At the HSE level, a vanadium-for-niobium substitution in Cr3Si-type Nb₃Si (sublattice concentration 1/24) shows a density of electronic states g(E) within roughly 0.4 eV on either side of the Fermi level of 0.871 states/eV per atom. At the HSE level, Fe₃CoPd₂Ni₆ [Pm] shows a density of electronic states g(E) within roughly 0.4 eV on either side of the Fermi level of 0.229 states/eV per atom, a spin polarization near EF of -15.47 % and a maximum local spin moment of 3.558 μ_B. According to r2SCAN+SOC, a neutral Pd-on-Te antisite (site 3 of 3) in PdTa2Te6 [C2/m] (27-atom cell) has a density of electronic states g(E) within roughly 0.4 eV on either side of the Fermi level of 0.332 states/eV per atom. According to SOGGA, Ni substituting for Co in Ru3CoRh2Al6 [Cmmm] (1 in 4) has a density of electronic states g(E) within roughly 0.4 eV on either side of the Fermi level of 0.486 states/eV per atom. At the HSE level, the neutral copper vacancy (site 2 of 4) in Cu₉Zn₂Ge [P4/mmm] (48-site supercell) shows a density of electronic states g(E) within roughly 0.4 eV on either side of the Fermi level of 0.221 states/eV per atom. According to HSE, YAuSi [Pnma] has a density of electronic states g(E) within roughly 0.4 eV on either side of the Fermi level of 0.251 states/eV per atom. At the r2SCAN+rVV10 level, YZrBi [I4/mmm] shows a density of electronic states g(E) within roughly 0.4 eV on either side of the Fermi level of 0.907 states/eV per atom. At the GGA-PBEsol level, a neutral Ta vacancy in Ta2V3Ni [R-3m] (24-atom cell) shows a density of electronic states g(E) within roughly 0.4 eV on either side of the Fermi level of 1.122 states/eV per atom. According to HSE12s, Sc₅CN₄ [I4/m] has a density of electronic states g(E) within roughly 0.4 eV on either side of the Fermi level of 0.227 states/eV per atom. According to optB88-vdW, Ti3MnCr4 [Im-3m] has a density of electronic states g(E) within roughly 0.4 eV on either side of the Fermi level of 1.366 states/eV per atom. At the LDA level, a copper-for-aluminum substitution (site 3 of 3) in ZrGa2-type TiAl₂ (sublattice concentration 1/24) shows a density of electronic states g(E) within roughly 0.4 eV on either side of the Fermi level of 0.526 states/eV per atom. At the HSE level, Hf₃Pt₂NiAl₃ [P31m] shows a density of electronic states g(E) within roughly 0.4 eV on either side of the Fermi level of 0.238 states/eV per atom. According to GGA-PBEsol, the neutral aluminum vacancy (next to 8 Al and 4 V) in VMn₂Al₅ [I4/mmm] (32-site supercell) has a density of electronic states g(E) within roughly 0.4 eV on either side of the Fermi level of 0.521 states/eV per atom, a spin polarization near EF of -30.55 %, a cell spin magnetic moment of 18.3 μ_B and a maximum local spin moment of 2.269 μ_B. At the r2SCAN+D3(BJ)-ATM level, the neutral tin vacancy in Pt₉InSn₂ [P4/mmm] (24-site supercell) shows a density of electronic states g(E) within roughly 0.4 eV on either side of the Fermi level of 0.634 states/eV per atom. According to r2SCAN+SOC, the neutral platinum vacancy in Pt₃Pd₃GeSi₂ [P3] (27-site supercell) has a density of electronic states g(E) within roughly 0.4 eV on either side of the Fermi level of 0.234 states/eV per atom. At the SCAN+rVV10 level, neutral boron in an interstitial position in Ca₃AuIn₃Ge₂ [P31m] (27-site supercell) shows a density of electronic states g(E) within roughly 0.4 eV on either side of the Fermi level of 0.287 states/eV per atom. According to OFR2, Y₂InN [R-3m] has a density of electronic states g(E) within roughly 0.4 eV on either side of the Fermi level of 0.516 states/eV per atom. At the r2SCAN+SOC level, Mg substituting for In in PdAu2In [I-4m2] (1 in 8) shows a density of electronic states g(E) within roughly 0.4 eV on either side of the Fermi level of 0.325 states/eV per atom. At the r²SCAN level, Zr₂Co₃Si₅ [C2/c] shows a density of electronic states g(E) within roughly 0.4 eV on either side of the Fermi level of 0.293 states/eV per atom, a spin polarization near EF of 1.11 % and a maximum local spin moment of 0.475 μ_B. At the r²SCAN level, a cadmium-for-aluminum substitution in NiAs-type AlAs [P6₃/mmc] (sublattice concentration 1/24) shows a density of electronic states g(E) within roughly 0.4 eV on either side of the Fermi level of 0.237 states/eV per atom. At the rVV10 level, the neutral sulfur vacancy (next to 3 Nb) in PtNb₂S₄Se₂ [C2/m] (27-site supercell) shows a density of electronic states g(E) within roughly 0.4 eV on either side of the Fermi level of 0.296 states/eV per atom. At the r²SCAN level, a nickel-for-iron substitution in D019 Fe₃Ge (Ni doping level: 16.7%) shows a density of electronic states g(E) within roughly 0.4 eV on either side of the Fermi level of 0.542 states/eV per atom, a spin polarization near EF of -21.89 %, a cell spin magnetic moment of 13.08 μ_B and a maximum local spin moment of 2.739 μ_B. According to WC, Ta₄Mo₅ [Fmmm] has a density of electronic states g(E) within roughly 0.4 eV on either side of the Fermi level of 0.625 states/eV per atom. According to MS2, La₈Ge₅Sb [I-4] has a density of electronic states g(E) within roughly 0.4 eV on either side of the Fermi level of 0.627 states/eV per atom. According to GGA-PBEsol, FeCo₆Ge [P-6m2] has a density of electronic states g(E) within roughly 0.4 eV on either side of the Fermi level of 1.263 states/eV per atom, a spin polarization near EF of -37.13 % and a maximum local spin moment of 2.412 μ_B. According to GGA-PBEsol, the neutral silver vacancy (site 2 of 2) in Ag₂MnAlS₄ [I-4] (32-site supercell) (remark: doubtful: the average over energy may be far from the value at the Fermi level itself, and can even change the other way) has a density of electronic states g(E) within roughly 0.4 eV on either side of the Fermi level of 0.355 states/eV per atom. At the rev-vdW-DF2 level, neutral interstitial germanium in SnGeSi₄ [P-3m1] (36-site supercell) shows a density of electronic states g(E) within roughly 0.4 eV on either side of the Fermi level of 0.137 states/eV per atom. According to r2SCAN+rVV10, Li substituting for Zn (4-fold site) in Sr2Zn3InAl4 [C222] (1 in 9) has a density of electronic states g(E) within roughly 0.4 eV on either side of the Fermi level of 0.304 states/eV per atom. According to GGA-PBEsol, La₃CdO₄ [Pm-3m] has a density of electronic states g(E) within roughly 0.4 eV on either side of the Fermi level of 0.359 states/eV per atom. At the MGGAC level, Ag₅ZnSb [P4/mmm] shows a density of electronic states g(E) within roughly 0.4 eV on either side of the Fermi level of 0.351 states/eV per atom. According to GGA-PBEsol, a lithium-for-nickel substitution in HfNi₂Si₂ [I4/mmm] (sublattice concentration 1/10) has a density of electronic states g(E) within roughly 0.4 eV on either side of the Fermi level of 0.488 states/eV per atom. According to HSE, a neutral Zr vacancy (site 1 of 2) in Zr2TiNb3N6 [P3m1] (48-atom cell) has a density of electronic states g(E) within roughly 0.4 eV on either side of the Fermi level of 0.290 states/eV per atom.